We ran GGA-PBEsol on CdMgP₄Si₂ [#82] and found that its bulk modulus B is 80 GPa. We ran GGA-PBEsol on Ag₂In₄Ti [#123] and found that its bulk modulus B is 82 GPa. We ran HISS on GeSc₂Zn₃ [#166] and found that its bulk modulus B is 85 GPa. We ran GGA-PBEsol on CuNiGe4 [R-3m] and found that its bulk modulus B is 110 GPa.